With transition-state theory on rev-vdW-DF2//r²SCAN+rVV10, we obtain for the reaction AlMe2(OiPr) → AlC4H10O* + CH3* (AlMe2(OiPr) = isopropoxodimethylaluminium) on amorphous SiO2 with 4.1 OH per nm² (1.45 nm² cell, gas at 10 Pa) (remark: this method missed its lab check on sticking probabilities; one patch of a glass that a learned potential made; the adsorbed and transition states count from slightly different forms of the surface; the slab has a lower form; with estimated vibrations) a log10 of the first-order rate constant for reaction of the adsorbed species, in s⁻¹, at 250 °C of -22.0.